{"formula": "TiPbO2Te", "sg": "P4mm", "xc": "WC", "calculated bandgap energy [eV]": 0.31}
{"formula": "MgCuPI", "sg": "P4/mmm", "xc": "SCAN", "calculated bandgap energy [eV]": 0.00}
{"formula": "MgZn3SSe3", "sg": "Pm", "case": "+2% biaxial strain in the (001) plane, other dimensions held", "xc": "PBE0@PBE", "calculated bandgap energy [eV]": 3.20}
{"formula": "SnTiC2", "sg": "R-3m", "case": "-3.6% biaxial strain in the (0001) plane", "xc": "PW91", "calculated bandgap energy [eV]": 0.00}